DFT results

When the (10-10) face of FeCo5 [P-3m1] (6.8 Å film) is calculated with PBEsol+DMFT, the mass enhancement m*/m is 2.633.